Computed values

An unsupported 0.66-nm-thick nanosheet with (112) faces, made of NbP (I4$_1$md, #109) (asymmetric slab of 6 atomic layers, ordered O adlayer of 3.4 atoms/nm² on the Nb-terminated top surface, T = 300 K, transport along [11$\bar{1}$]) was studied in r²SCAN (remark: not checked against measurements; for the clean film: magnetic here, unlike the bulk, perhaps spuriously; for the clean film: functionals differ widely on its moments), where its G$_{bal}$/G$_{bal}$,clean along the same crystal direction equals 1.49.